DFT results

LDA run on Ti2Co (I4/mcm, tetragonal), keeping the Zr2Co lattice finished: density of states within about 0.2 eV of the Fermi energy = 1.437 states/eV per atom
r²SCAN run on Ti2Mo2CN3 (Imm2, orthorhombic) finished: density of states within about 0.2 eV of the Fermi energy = 0.556 states/eV per atom
mBEEF run on LaInGe (C2/m, monoclinic) finished: density of states within about 0.2 eV of the Fermi energy = 0.460 states/eV per atom
PBEsol run on half-Heusler CuMgBi finished: density of states within about 0.2 eV of the Fermi energy = 0.193 states/eV per atom, ⟨vF⟩ = 7.879 10⁵ m/s
rev-vdW-DF2 run on ZrTa2NbB4 (Pmm2) finished: density of states within about 0.2 eV of the Fermi energy = 0.244 states/eV per atom
LDA run on AgCu2Al2 (Cm) finished: density of states within about 0.2 eV of the Fermi energy = 0.188 states/eV per atom
r²SCAN run on BaZn5 (P6/mmm, hexagonal) finished: density of states within about 0.2 eV of the Fermi energy = 0.418 states/eV per atom, Drude plasma energy ħω_p averaged over directions = 5.513 eV, ħω_p,ab = 6.549 eV, c-axis Drude plasma frequency = 2.323 eV, ρ × λ (directional average) = 13.67 10⁻¹⁶ Ω m², basal-plane ρλ = 10.10 10⁻¹⁶ Ω m²
HISS run on HfZrMoZn (P4mm, tetragonal) finished: density of states within about 0.2 eV of the Fermi energy = 0.714 states/eV per atom, ⟨vF⟩ = 4.424 10⁵ m/s